First-principles data

Task: estimate the r2SCAN on HSE06 geometries result for the Si–N complex (Si(Hf)–N(O)) in m-hafnium(IV) oxide (charge +2, spin 1/2, on the O site with 3 Hf at a mean 2.08 Å, about C1 symmetry, nucleus: O with 3 Hf at 2.04 to 2.13 Å, 2.66 Å from the atom with the most spin).
Answer: ¹⁷O quadrupole coupling constant 0.90 MHz and Voronoi spin population of the atom 0.011 electrons